DFT results

compound & space group & system & method & remark & result \\
\hline
MnZn3 & P63/mmc & -1% uniaxial strain along [1-100] & CHGNet 0.3.0 (machine-learned potential) & - & strain energy per atom 0.129 meV per atom; uniaxial stress σ (positive in tension) -0.320 GPa \\
tetragonal Br2CuLi & P-4m2 & (001) plane strained biaxially by +1.5% & PBE+D3 & doubtful: it relaxed to a cell whose proportions differ from the given one's by over 8% & strain energy per atom 0.348 meV per atom; average in-plane stress (tensile positive) 0.138 GPa \\
orthorhombic Ge3Si7 & Imm2 & (001) plane strained biaxially by -0.8% & Tersoff (force field) & - & strain energy per atom 1.233 meV per atom; average in-plane stress (tensile positive) -1.194 GPa \\
Ni4GeSi & Pmn21 & +2% uniaxial strain along [010], other dimensions held & PET-MAD-S 1.6 (machine-learned potential) & - & strain energy per atom 2.169 meV per atom; uniaxial stress σ (positive in tension) 3.025 GPa \\
PtSe2 & - & sheet, +4.8% biaxial strain in its plane & DFT-PBE & - & strain energy per atom 49.79 meV per atom; mean normal membrane stress (tension positive) 3.780 N/m \\
orthorhombic scandium tantalate & Cmmm & (100) plane strained biaxially by -3% & MACE-MPA-0 (machine-learned potential) & - & strain energy per atom 33.60 meV per atom; average in-plane stress (tensile positive) -15.82 GPa \\
trigonal AlGaSb2 & P3m1 & uniaxially strained by +1% along [1-100] & PET-OMat-S+D3(BJ) (machine-learned potential) & - & strain energy per atom 0.692 meV per atom; uniaxial stress σ (positive in tension) 0.756 GPa \\
tetragonal HZO & P-4m2 & (001)-plane biaxial strain: +2.4%, cell clamped out of plane & PET-OMAD-S (machine-learned potential) & - & strain energy per atom 22.09 meV per atom; average in-plane stress (tensile positive) 12.86 GPa \\
BiSbSeTe2 & - & sheet, +1% biaxial strain in its plane & PET-MAD-S 1.6 (machine-learned potential) & - & strain energy per atom 1.344 meV per atom; mean normal membrane stress (tension positive) 0.667 N/m \\
monoclinic NiPZr2 & P21/m & (001) plane strained biaxially by +0.8% & MACE-MPA-0 (machine-learned potential) & - & strain energy per atom 1.643 meV per atom; average in-plane stress (tensile positive) 1.967 GPa \\
GeSi2 & Imm2 & +0.8% biaxial strain in the (001) plane & Tersoff (force field) & - & strain energy per atom 1.228 meV per atom; average in-plane stress (tensile positive) 1.167 GPa \\
Ga2PAs & P-4m2 & +2.25% shear strain between [110] and [001] & DFT (LDA) & - & strain energy per atom 2.063 meV per atom; shear stress σ_s 1.388 GPa \\
HfSSe & P3m1 & -3.6% biaxial strain in the (0001) plane, other dimensions held & rev-vdW-DF2 & - & strain energy per atom 32.76 meV per atom; average in-plane stress (tensile positive) -6.667 GPa \\
cubic AsBa3N & Pm-3m & uniaxially strained by +0.5% along [111] & DFT (LDA) & - & strain energy per atom 0.145 meV per atom; uniaxial stress σ (positive in tension) 0.305 GPa \\
trigonal Ge7Si & P3m1 & uniaxially strained by -0.75% along [11-20] & DFT-PBEsol & - & strain energy per atom 0.547 meV per atom; uniaxial stress σ (positive in tension) -0.997 GPa \\
hcp titanium & - & uniaxially strained by +1% along [1-100] & GFN1-xTB (tight binding) & - & strain energy per atom 1.213 meV per atom; uniaxial stress σ (positive in tension) 1.646 GPa \\
trigonal GaIn3SSe3 & P3m1 & (0001) plane strained biaxially by +1.6% & PBE+D3(BJ) & - & strain energy per atom 3.405 meV per atom; average in-plane stress (tensile positive) 1.272 GPa \\
Co2PdNi3 & P3m1 & -4.5% biaxial strain in the (0001) plane & DFT-PBEsol & doubtful & strain energy per atom 79.27 meV per atom \\
tetragonal FeMnNi6 & P4/mmm & (001) plane strained biaxially by +0.5% & PET-OMat-S (machine-learned potential) & - & strain energy per atom 0.383 meV per atom; average in-plane stress (tensile positive) 1.090 GPa \\
tetragonal Ag2K2SeTe & P4mm & (001) plane strained biaxially by +2% & DFT-PBE & - & strain energy per atom 2.589 meV per atom; average in-plane stress (tensile positive) 0.669 GPa \\
rhombohedral Al2CS & R3m & (0001) plane strained biaxially by -1.2% & DFT-PBE & - & strain energy per atom 3.872 meV per atom; average in-plane stress (tensile positive) -3.357 GPa \\
rhombohedral Al3N7Sc2Y2 & R-3m & (0001) plane strained biaxially by +3.6% & PET-OMat-S (machine-learned potential) & - & strain energy per atom 37.33 meV per atom; average in-plane stress (tensile positive) 14.21 GPa \\
trigonal Mg2Sb2Yb & P-3m1 & (0001)-plane biaxial strain: +1.5%, cell clamped out of plane & DFT-PBEsol & 4f levels left out & strain energy per atom 4.336 meV per atom; average in-plane stress (tensile positive) 1.640 GPa \\
tetragonal BaCu3Ga4 & P4/mmm & (001) plane strained biaxially by +1% & PET-OMat-S (machine-learned potential) & - & strain energy per atom 0.842 meV per atom; average in-plane stress (tensile positive) 0.680 GPa \\
tetragonal cupric oxide & P42/mmc & under uniaxial strain of +2% in the [110] direction, other dimensions fixed & PET-MAD-S 1.6 (machine-learned potential) & - & strain energy per atom 1.963 meV per atom; uniaxial stress σ (positive in tension) 2.882 GPa \\
orthorhombic In2STe & Fmmm & (100)-plane biaxial strain: +2%, cell clamped out of plane & PET-MAD-S 1.6 (machine-learned potential) & - & strain energy per atom 3.147 meV per atom; average in-plane stress (tensile positive) 0.810 GPa \\
tetragonal GaInSe2 & P4/mmm & (001) plane strained biaxially by +1.5% & DFT-PBEsol & doubtful & strain energy per atom 2.587 meV per atom \\
zinc-blende GeSi & - & (110) plane strained biaxially by +0.8% & WC & - & strain energy per atom 1.552 meV per atom; average in-plane stress (tensile positive) 1.453 GPa \\
orthorhombic AlMn2O4 & Imma & (001) plane strained biaxially by +1.5% & CHGNet 0.3.0 (machine-learned potential) & - & strain energy per atom 2.029 meV per atom; average in-plane stress (tensile positive) 2.116 GPa \\
rhombohedral Ag7CuO4 & R-3m & (10-10)-plane biaxial strain: +2%, cell clamped out of plane & DFT-PBE & - & strain energy per atom 5.456 meV per atom; average in-plane stress (tensile positive) 2.552 GPa \\
orthorhombic RuY3 & Pnma & (001)-plane biaxial strain: -3%, cell clamped out of plane & PET-MAD-S 1.6 (machine-learned potential) & - & strain energy per atom 19.40 meV per atom; average in-plane stress (tensile positive) -4.152 GPa \\
MnHg2Ga2 & Fmmm & -2.4% biaxial strain in the (001) plane & MACE-MPA-0 (machine-learned potential) & not the ground state & strain energy per atom 9.611 meV per atom; average in-plane stress (tensile positive) -3.125 GPa \\